DFT results

Ca2SnO4 [Pbam], (100) surface, 8.6 Å film
functional: HSE12s
E_vac − E_CBM: 3.66 eV

WMoS3Se [P2/m], sheet, 2 layers
functional: r2SCAN+D3(BJ)
E_vac − E_CBM: 4.41 eV